Calculated properties

We ran DFT-LDA on the IrRh₂Co₄(100) surface (C2/m) (d_slab = 4.2 Å) and found that its net spin moment is 1.22 Bohr magnetons per atom. When CoNi₃Cu₁₀ (C2) is calculated with DFT (PBEsol), the net spin moment is 0.12 Bohr magnetons per atom. When the FeCo₅Ni₂(100) surface (I4/mmm) (d_slab = 3.5 Å) is calculated with HSE06 hybrid DFT, the net spin moment is 1.96 Bohr magnetons per atom. We ran r2SCAN meta-GGA on the (110) surface of Zr2VTe4 (C2/m) (11.2 Å film) and found that its net spin moment is 0.36 Bohr magnetons per atom. We ran DFT (PBEsol) on a slab model of the (100) surface of Fe₂Co₃Ni₂ (thickness t ≈ 8 Å (ordered-cell indices), Ru substitution at the outermost Fe sites) and found that its net spin moment is 1.52 Bohr magnetons per atom. We ran HSE06 hybrid DFT on SrLaCoH₆ (F4̄3m) and found that its net spin moment is 0.22 Bohr magnetons per atom. We ran BEEF-vdW on Mn₂Fe₂CoPd₂Ni (Fmmm) and found that its net spin moment is 1.92 Bohr magnetons per atom. We ran r2SCAN meta-GGA on MnFe₂Co₈Ni (Cmm2) and found that its net spin moment is 1.96 Bohr magnetons per atom. When RhMnSe₄ (P2/m) is calculated with r²SCAN+rVV10, the net spin moment is 0.47 Bohr magnetons per atom. When Co4RhNiAl6 (Imm2) is calculated with v2-sregTM, the net spin moment is 0.14 Bohr magnetons per atom. We ran DFT (PBEsol) on ordered MnNi₆In₀.₅Ga₀.₅ (I4/mmm) and found that its net spin moment is 0.61 Bohr magnetons per atom. When V₂CuAu₃ (Pm) is calculated with vdW-DF2, the net spin moment is 0.59 Bohr magnetons per atom.